Simulation summary

Crystal  Theory  Remark  Shortest bond from adsorbate Al to surface Ru [Å]  Shortest bond from adsorbate C to surface Ru [Å]  Al-C bond length within the adsorbate [Å]  Longest C-H bond length within the adsorbate [Å]
Al(CH3)2 adsorbed on Ru(10-15)  rev-vdW-DF2  some starts fell apart, so it may be short-lived  2.54  2.19  2.29  1.12